Formula & Symmetry & System & Method & Result \\
\hline
Sr3Si2As4 & C2/c & electrons & HSE06 + spin-orbit coupling & highest power factor over relaxation time (300 K) 9.3 ×10¹⁰ W/(m K² s); highest power factor over relaxation time (600 K) 26 ×10¹⁰ W/(m K² s); highest power factor over relaxation time (900 K) 40 ×10¹⁰ W/(m K² s) \\
Ag2GeTe3 & Cmc21 & calculated at 300 K & r²SCAN+rVV10 & lattice thermal conductivity within one 100 nm grain (a) 0.41 W/(m K); lattice thermal conductivity within one 100 nm grain (b) 0.40 W/(m K); lattice thermal conductivity within one 100 nm grain (c) 0.43 W/(m K) \\